AlN (wurtzite), Mg content 4.17% and Si content 4.17% of cation sites, stress-free, one quasi-random Al44Mg2Si2N48 cell, lowest unconstrained path found for polarization reversal in 48 formula units; HSE06 on r2SCAN+rVV10 geometries; theoretical electronic band gap (at the transition state): 4.86 eV
a-Si3N4 surface bearing 4.3 NH2 groups and 4.3 NH groups per nm², reaction N-H* + Hf(MeCp)2Me(OMe) → N-Hf(MeCp)2Me* + MeOH (Hf(MeCp)2Me(OMe) = methoxo(methyl)bis(methylcyclopentadienyl)hafnium), 1.16 nm² cell, gas at 10 Pa; transition-state theory on ωB97M-V//r2SCAN+rVV10 (remark: r2SCAN+rVV10 missed its lab check on sticking probabilities; its edge-sharing tetrahedra may be unusually reactive; one patch of a glass that a learned potential made; the slab has a lower form); Arrhenius activation energy of the reaction from the adsorbed state at 250 °C: 0.93 eV; log10[k(250 °C)/s⁻¹] for the adsorbed precursor state reacting: 1.8; log k_b (base 10, backward reaction, s⁻¹) at 250 °C: 9.6; log10 of the reaction probability at 250 °C: -7.6